second transition state for Si–O bond cleavage by aqueous F⁻ in the SiO2 cluster model Si(OH)3-OSiH3, 3 further explicit waters, etchant at 1 mol/L, associative path; at this point: Si-O breaks by ωB97M-V/SMD//B3LYP-D4 → Si-O WBO (bond to leaving group) 0.20, IAO net charge q(Si) of the central atom 1.94 e, IAO partial charge of the leaving oxygen atom -1.04 e
H-covered 3C-SiC(001)-2×1, band of the Si-H stretch of SiH bonded to two C and Si (2 modes per cell) at the reacting site before the step CH3(g) + H* → CH4(g) (at a surface Si atom), 1.5 nm² surface cell by DFT-PBEsol → intensity-weighted centroid of the harmonic frequencies 2125 cm^-1
AlN(0001) with a mixed 3:1 NH2:NH3 termination, one group on every top Al atom, tricarbonyl(1,3-cyclohexadiene)ruthenium adsorbed, surface cell area 1.00 nm² by ωB97M-V//r²SCAN+rVV10 (remark: not checked against measurements; the polar slab has an unscreened field) → energy of molecular adsorption, with negative values meaning bound -0.69 eV
α-quartz SiO2(0001) with 9.7 F per nm², etch step (*O)SiF3 + COF2(g) → *OCOF + SiF4(g) (COF2 breaking the last Si-O back bond; once the site has reacted with 1 HF), 1.44 nm² cell by r²SCAN+rVV10 (remark: one edge is a state of the slab's back) → pre-reaction highest occupied energy level of the slab with respect to vacuum -9.24 eV, LUMO level of the slab before the etch step (E_vac = 0) -2.67 eV, vacuum-aligned highest occupied level of the product slab, free of gaseous products -9.08 eV, E_LUMO − E_vac of the slab (after the step, any gaseous product desorbed) -2.73 eV
surface dissociation step COH* + * → CO* + H* on Co/Si-terminated CoSi(100) by harmonic transition-state theory on RPBE//rev-vdW-DF2 (remark: the saddle has no imaginary mode on a rigid slab; the saddle is mainly another motion than the bond's breaking) → log₁₀ of the forward rate constant kf (s⁻¹) at 200 °C 10.8, log₁₀ of the forward rate constant kf (s⁻¹) at 300 °C 11.1, log₁₀ of the forward rate constant kf (s⁻¹) at 400 °C 11.3, log10(k_rev/s⁻¹) at 300 °C, per site at unit coverages -6.1
hydroxylated m-HfO2(-111) slab with 2.3 singly coordinated and 2.3 bridge-bonded OH groups per nm² of surface, surface Hf atom (bonded to 6 O, and to N of the adsorbate; 1.6 Å below the adsorbate-free surface's top heavy atom) beside the adsorbed product of the step O-H* + SiMe2(NMe2)2 → O-SiMe2(NMe2)* + HNMe2, surface coverage 0.76 nm⁻² by PBEsol ΔSCF on r²SCAN+rVV10 geometries (remark: its lab check passed, but had no case like this; the product may have lower forms; less sure for a transition metal in a compound) → Hf 4f7/2 chemical shift referenced to the substrate's own Hf 4f7/2 line 0.17 eV
Al/Rh-terminated RhAl(110) with adsorbed CH3N(CH)CH by rev-vdW-DF2 (remark: this method missed its lab check) → ΔE_form with CH4, NH3 and H2 gases as the energy reference 3.85 eV
β-trisilicon tetranitride, Ta interstitial (Ta(i)), charge -2, spin 1/2, about C1 symmetry, nucleus: N with 3 Si at 1.73 to 1.74 Å, 3.4 Å from the atom with the most spin by DFT-HSE06 (remark: a lower, rearranged state exists) → ¹⁴N isotropic hyperfine coupling constant 3.00 MHz, dipolar hyperfine coupling T of ¹⁴N (A∥ = A_iso + 2T) 0.61 MHz, e²Qq/h (¹⁴N) -2.39 MHz, quadrupole asymmetry parameter 0.11, ∫(ρ↑ − ρ↓) dV over the atom's Voronoi cell 0.024 electrons, atomic s spin population ρs (PAW sphere) 0.001 electrons